formula & method & result \\
\hline
monolayer PbFI stacked on monolayer Bi2Te2Se & r²SCAN+rVV10 & potential step due to the interface dipole -0.075 eV \\
Pm-3m LaSn3(110) on I4mm Pb2ZrTiO6(100) [perovskite (110)] & r²SCAN+rVV10 & interface dipole potential step ΔV 0.57 eV \\
F-43m SiGe(110) on I-42d ZnSnP2(110) & r²SCAN+rVV10 & interfacial dipole shift 0.10 eV \\
LaSb5O12(10-14) [R-3m]/ScTaO4(110) [P2/c] interface & r²SCAN+rVV10 & interface dipole potential step ΔV 1.08 eV \\
monolayer Cu2WS4 stacked on monolayer HfNBr & r²SCAN+rVV10 & potential step due to the interface dipole 0.059 eV \\
AlInP2(001) [P-4m2] [zincblende (100)]/MgGeP2(001) [I-42d] interface, fit 2 & r²SCAN+rVV10 & interfacial dipole shift 0.48 eV \\
ZnSe2(110) [Pa-3]/LaYO3(001) [Pnma] interface & r²SCAN+rVV10 & interface dipole potential step ΔV 0.98 eV \\
Sc4C3(100) [I-43d]/AgYTe2(001) [P-421m] interface & r²SCAN+rVV10 & interface dipole potential step ΔV -0.86 eV \\
F-43m SiGe(110) on R-3 BiI3(01-12) & r²SCAN+rVV10 & interface dipole potential step ΔV -0.13 eV \\
YRh2(100) [Fd-3m]/SiO2(100) [I-42d] interface & r²SCAN+rVV10 & interface dipole potential step ΔV -0.81 eV \\
Cu3VS4(110) [P-43m]/LaAlO3(110) [Pm-3m] interface & r²SCAN+rVV10 & interface dipole potential step ΔV 1.46 eV \\
C(100) [Fd-3m]/AgBr(100) [Fm-3m] interface & r²SCAN+rVV10 & interface dipole potential step ΔV -0.75 eV \\
Pd7Se4(100) [P21212]/Cu2CdSnS4(103) [I-42m] interface & r²SCAN+rVV10 & interface dipole potential step ΔV -0.03 eV \\
monolayer GeBi2Te4 stacked on monolayer In2Se3-tet & r²SCAN+rVV10 & potential step due to the interface dipole 0.006 eV \\
TaIr3(100) [Pm-3m]/Cu3TaS4(100) [P-43m] interface & r²SCAN+rVV10 & interface dipole potential step ΔV -0.05 eV \\
TbAs(100) [Fm-3m]/Cu3NbSe4(100) [P-43m] interface & r²SCAN+rVV10 & interface dipole potential step ΔV -0.66 eV \\
monolayer Bi2Te3 stacked on monolayer SnS2 & r²SCAN+rVV10 & potential step due to the interface dipole -0.133 eV \\
V3B4(001) [Immm]/CoO(100) [Fm-3m] interface & r²SCAN+rVV10 & interface dipole potential step ΔV 0.06 eV \\
Al4C3(0001) [R-3m]/InSb(111)A [F-43m] interface & r²SCAN+rVV10 & interface dipole potential step ΔV -0.50 eV \\
F-43m CdS(110) on Pn-3m Cu2O(110) & r²SCAN+rVV10 & interface dipole potential step ΔV 0.59 eV \\
P-62m TaN(11-20) on P63/mmc BaAgSb(11-20) & r²SCAN+rVV10 & interface dipole potential step ΔV 1.52 eV \\
Bi2Te2S on PtO2 & r²SCAN+rVV10 & potential step due to the interface dipole -0.311 eV \\
SiB3(010) [Imma]/TiS2(0001) [P-3m1] interface & r²SCAN+rVV10 & interface dipole potential step ΔV -1.13 eV \\
monolayer PdS2 stacked on monolayer CdI2 & r²SCAN+rVV10 & potential step due to the interface dipole 0.093 eV \\
P-62m TaN(11-20) on P42/mnm TiO2(100) & r²SCAN+rVV10 & interface dipole potential step ΔV -0.44 eV \\
AgCoO2(0001) [P63/mmc]/HfO2(011) [Pbca] interface & r²SCAN+rVV10 & interface dipole potential step ΔV 1.59 eV \\
monolayer PtS2 stacked on monolayer PbI2 & r²SCAN+rVV10 & potential step due to the interface dipole 0.093 eV \\
Ba2ZnSb2(010) [Ibam]/Sc2O3(100) [Ia-3] interface & r²SCAN+rVV10 & interface dipole potential step ΔV 0.90 eV \\
P6/mmm ZrB2(11-20) on P42/mbc PdSe(110) & r²SCAN+rVV10 & interface dipole potential step ΔV -1.38 eV \\
CaSb2O6(11-20) [P-31m]/B(10-11) [R-3m] interface & r²SCAN+rVV10 & interface dipole potential step ΔV 0.05 eV \\
Mo2N(101) [I41/amd]/VS4(11-1) [C2/c] interface & r²SCAN+rVV10 & interface dipole potential step ΔV -0.97 eV \\
Nb2B3(010) [Cmcm]/BiScO3(010) [Cc] interface & r²SCAN+rVV10 & interface dipole potential step ΔV 0.29 eV \\